First-principles data

Compound & Space group & Case & Theory & Remark & Result & experimental value \\
\hline
NiV$_3$Ti$_2$ & R$\bar{3}$m, No. 166 & - & vdW-DF2 & - & DOS near E$_F$ (about ±0.2 eV) 1.088 states/eV per atom & - \\
Al$_2$NP & Pmn2$_1$, No. 31 & ε$_{biax}$ = -1% in the (001) plane & r²SCAN & - & strain energy 3.039 meV atom⁻¹; avg. in-plane stress (+ = tension) -3.300 GPa & - \\
In2GeSTe2 & P3m1 & - & r2SCAN+SOC & - & E$_f$ -0.27 eV/atom & - \\
ScBaF$_5$ & P4/mmm, No. 123 & in the unit cell of BaYF$_5$ & PBEsol & without LO-TO splitting & highest-frequency Γ mode without LO–TO splitting 448 cm-1 & - \\
Sr2ZrPdO6 & Fm-3m & - & mBEEF & doubtful & m$_e$* 0.38 mₑ & - \\
ordered In$_{0.4}$Al$_{0.6}$As$_{0.4}$Sb$_{0.6}$ & Imm2, No. 44 & in the unit cell of In$_2$Ga$_3$As$_2$Sb$_3$ & HSE06 & - & theoretical direct gap E$_g$,dir 1.231 eV & - \\
Hf$_2$PbSrO$_6$ & Imm2, No. 44 & - & HLE17 & - & directionally averaged hole effective mass (harmonic mean) 2.256 mₑ & - \\
diiron silicide (Fe$_2$Si) & P$\bar{3}$m1, No. 164 & - & AM05 & - & magnetic moment per atom 0.67 μB per atom & - \\
Ga2GeS & I-42d & - & PET-MAD-S 1.6 (machine-learned potential) & - & Hill shear modulus 31.08 GPa; polycrystalline Young's modulus (Hill) 79.90 GPa; elastic stiffness coefficient c$_{11}$ 86.70 GPa; elastic stiffness coefficient c$_{12}$ 52.23 GPa; elastic stiffness coefficient c$_{13}$ 45.72 GPa; elastic stiffness coefficient c$_{33}$ 97.34 GPa & - \\
CdLaSi$_2$ & P$\bar{3}$m1, No. 164 & - & PBEsol & - & lowest q = 0 optical phonon frequency ν$_{opt}$ (minus sign if imaginary) 48.46 cm-1 & - \\
InScLu & P4/nmm, No. 129 & - & PET-OMAD-S (machine-learned potential) & - & lowest q = 0 optical phonon frequency ν$_{opt}$ (minus sign if imaginary) 46.19 cm-1 & - \\
ordered In$_{0.75}$Ga$_{0.25}$N & I$\bar{4}$2m, No. 121 & - & SOGGA11 & - & cell volume per atom 14.5 A^3/atom & - \\
Ga$_3$RuSc$_3$Ge$_2$ & P$\bar{6}$2m, No. 189 & - & HSE12s+SOC & - & cell volume per atom 17.4 A^3/atom & - \\
Si$_2$Ge$_3$C & Imm2, No. 44 & ε$_{biax}$ = -0.5% in the (001) plane & MACE-MPA-0 (machine-learned potential) & - & strain energy 0.249 meV atom⁻¹; avg. in-plane stress (+ = tension) -0.458 GPa & - \\
MgCuZn2Se4 & I-42m & - & HISS & - & theoretical band gap E$_g$ 0.00 eV & - \\
ordered Hf$_{0.5}$Zr$_{0.5}$S$_{1.5}$Te$_{0.5}$ & Cm, No. 8 & ε$_{biax}$ = -1.5% in the (100) plane & vdW-DF2 & doubtful: the gap is so narrow that the bands may be crossed or inverted & theoretical direct gap E$_g$,dir 0.171 eV & - \\
TaNi2Ga & P4/mmm & - & PET-OMat-S (machine-learned potential) & - & E$_f$ -0.30 eV/atom & - \\
Ni$_4$Ru$_2$PtIrSi$_4$ & I4mm, No. 107 & - & HSE06 & doubtful & E$_f$ -0.62 eV/atom & - \\
Ba2Ag5BiSe5S & Cm & - & r²SCAN & - & directionally averaged hole effective mass (harmonic mean) 0.884 mₑ; highest phonon frequency at q = 0 for the cell used in the calculation 230.2 cm-1; energy of mixing ΔE$_{mix}$ (reference states: Ba$_2$Ag$_5$BiS$_6$ and Ba$_2$Ag$_5$BiSe$_6$, both in space group C2/m) 3.271 meV atom⁻¹ & - \\
MgZr2Al & P4/mmm & - & PBEsol & - & ρ$_{0λ}$ averaged over transport directions 11.19 10⁻¹⁶ Ω m²; resistivity–mean free path product in the basal plane 9.577 10⁻¹⁶ Ω m²; ρλ along the c-axis 16.86 10⁻¹⁶ Ω m²; Poisson's ratio from the Hill-averaged bulk and shear moduli 0.286; isotropic aggregate V$_P$ 5.541 km/s; transverse sound velocity v$_t$ of the polycrystalline aggregate 3.034 km/s & - \\
Sn4S5 & I4/m & -1.2% biaxial strain in the (110) plane & r2SCAN+D3(BJ) & - & cell volume per atom 23.7 A^3/atom & - \\
Rh$_9$TiTa$_2$ & P$\bar{3}$m1, No. 164 & - & r2SCAN+rVV10 & - & cell volume per atom 14.1 A^3/atom & - \\
TlRb$_2$KCl$_6$ & R$\bar{3}$, No. 148 & - & PET-OMat-S (machine-learned potential) & - & E$_f$ -1.65 eV/atom & - \\
Pt2Cu3 & R-3m & - & r²SCAN & - & lowest q = 0 optical phonon frequency ν$_{opt}$ (minus sign if imaginary) 45.98 cm-1 & - \\
Rh$_2$LaSi$_2$C & I4/mmm, No. 139 & - & r2SCAN+SOC & - & cell volume per atom 16.2 A^3/atom & - \\
CdI2-type silicon disulfide & - & - & r2SCAN+D3(BJ) & - & lattice constant a 3.272 Å; c lattice constant 5.839 Å; crystallographic density D$_x$ 2.828 g cm⁻³; mean nearest-neighbor separation 2.299 Å; shortest Si–neighbor distance in the first coordination shell 2.299 Å; maximum first-shell bond length around silicon 2.299 Å & SiS2 (orthorhombic, Ibam): density = 2.02 g/cm³ \\
ordered Cd$_{0.2}$Zn$_{0.8}$Te & P3m1, No. 156 & ε$_{biax}$ = -2% in the (0001) plane & PBEsol & - & cell volume per atom 28.3 A^3/atom & - \\
Ti6CoSe2 & P-62m & - & PBEsol & - & intrinsic resistivity at 300 K 51.5 μΩ cm & - \\
Pt$_3$Ti$_2$ZrSi$_3$ & P3m1, No. 156 & biaxially strained by +2% in the (0001) plane, cell otherwise fixed & r²SCAN & - & static dielectric constant ε$_0$ 21.8 & - \\
AuLiH$_2$ & R$\bar{3}$m, No. 166 & - & PBEsol & - & K$_0$ 43 GPa & - \\
chromium diphosphide (CrP$_2$) & P$\bar{6}$m2, No. 187 & - & LDA & doubtful: the gap is so narrow that the bands may be crossed or inverted & theoretical band gap E$_g$ 0.11 eV & - \\
Rh$_7$Nb & Fm$\bar{3}$m, No. 225 & - & SCAN & - & theoretical band gap E$_g$ 0.00 eV & - \\